DFT results

formula & space group & theory & electron effective mass [m₀] \\
\hline
NaCa$_2$AcS$_4$ & No. 10 & r²SCAN+rVV10 & 0.50 \\
Sr$_2$GaTaO$_6$ (strontium gallium tantalate) & No. 12 & r2SCAN meta-GGA & 1.60 \\
Rb2Li2PaTe4 & C2/m & r²SCAN+rVV10 & 7.40 \\
VF$_4$ (vanadium(IV) fluoride) & No. 139 & r²SCAN+U+rVV10 & 27.00 \\